Compound  Space group  System  Functional  Remark  Result
Al3NPAs  Imm2  -3% biaxial strain in the (001) plane  PET-OMat-S (machine-learned potential)  -  strain energy Es 13.78 meV atom⁻¹; avg. in-plane stress (+ = tension) -4.121 GPa
copper(III) oxide  Fdd2  -  PBEsol  -  lowest zone-center optical phonon frequency (negative if imaginary) 144.8 1/cm; lattice thermal conductivity (κxx + κyy + κzz)/3 at room temperature 21.78 W/(m K); isotopically pure lattice thermal conductivity κ_pure at room temperature, averaged over x, y and z 22.25 W/(m K)
CaLiPdZn  R3m  -  r2SCAN+SOC  -  V/N 20.4 Å3/atom
MgZnSe2  Pmn21  -  B3PW91  -  calculated Eg^dir 2.700 eV
CN5Zr6  P-3m1  -  mBEEF  -  V/N 12.1 Å3/atom
SSnTe  P-3m1  -  LDA  -  average DOS within approximately ±0.2 eV of the Fermi level 0.377 states/eV per atom
In2Ga6Se7S  P3m1  +1% biaxial strain in the (0001) plane, other dimensions held  HSE06+D3(BJ)  -  lowest zone-center optical phonon frequency (negative if imaginary) 13.45 1/cm
Sn3PbSi2  Imm2  +3.6% biaxial strain in the (100) plane, other dimensions held  r²SCAN  -  lowest zone-center optical phonon frequency (negative if imaginary) 37.67 1/cm
WRu3Si4  R3  +1.5% shear strain between [11-20] and [1-100]  PBEsol  -  average DOS within approximately ±0.2 eV of the Fermi level 0.572 states/eV per atom; strain energy Es 1.133 meV atom⁻¹; shear stress 1.814 GPa
Ba2H2Se  I4/mmm  -  HSE06  -  conduction-band effective mass 0.46 m0
K2ZnO2  I4/mmm  -  PBEsol  -  V/N 19.8 Å3/atom
inverse Heusler Fe2CoSi  F-43m  -  AM05  -  calculated Eg 0.00 eV
Ag2In  Cmcm  -  PBEsol+SOC  -  average DOS within approximately ±0.2 eV of the Fermi level 0.277 states/eV per atom
Cl6Mn2Sr  P-31m  -  r2SCAN0  -  calculated Eg 6.57 eV
PtCd5  P-62m  -  HSE06  doubtful: it includes the strain energy of another functional's geometry  E_f -0.20 eV atom⁻¹
N6Ta2TiV3  P3m1  -  r²SCAN  doubtful  electron-phonon resistivity at 300 K 47.0 μΩ·cm
BC3Zr3  P4/mmm  -  PBEsol  -  calculated Eg 0.00 eV
InGaAlN3  P3m1  at 2.5 GPa  r²SCAN  -  V/N 12.3 Å3/atom
CdCl3Li  Pm-3m  -  WC  -  V/N 26.6 Å3/atom
Al3FeIr2  P4/mmm  -  BEEF-vdW  -  E_f -0.78 eV atom⁻¹
ordered Ba0.5Sr0.5Si4O9  P312  -  PBEsol  -  E_f -2.93 eV atom⁻¹
MoS5TeW2  Cm  -  HSE06+D3(BJ)  doubtful  conduction-band effective mass 0.63 m0
ordered Zn0.25Cd0.75S0.25Se0.5Te0.25  Amm2  -  r²SCAN  -  V/N 27.8 Å3/atom
ordered Sn0.2Ge0.8  R3m  at 6 GPa  HSE06  -  average DOS within approximately ±0.2 eV of the Fermi level 0.017 states/eV per atom
CoCu8  I4/mmm  -  PBEsol  -  E_f 0.08 eV atom⁻¹
rubidium hexachlorozirconate  R-3  +2.4% biaxial strain in the (11-20) plane  HSE06+D3(BJ)  without LO-TO splitting  highest Γ-point phonon frequency 336 1/cm
ZnC4H4S4  C2  -  r²SCAN  -  ε∞ (isotropic average) 3.528; mean long-wavelength refractive index 1.878
NbRuTa2  P4/mmm  -2.25% biaxial strain in the (100) plane  SCAN  -  V/N 16.1 Å3/atom
Al3Co4Ge  P4/mmm  -2% biaxial strain in the (001) plane  r²SCAN  -  V/N 11.2 Å3/atom
CHf2Se  R3m  -  HSE06  -  average DOS within approximately ±0.2 eV of the Fermi level 0.095 states/eV per atom
BaY3Pd  Pm-3m  -  PBEsol  -  compression modulus 45 GPa
eta-N2Ti3  -  -  PBEsol  -  single-crystal elastic constant C33 423.6 GPa; single-crystal elastic constant C44 62.96 GPa; Voigt-Reuss-Hill Poisson ratio ν_VRH 0.300; vL (polycrystal) 8.153 km s⁻¹; vt (polycrystal) 4.354 km s⁻¹; Debye temperature (elastic) 652.4 K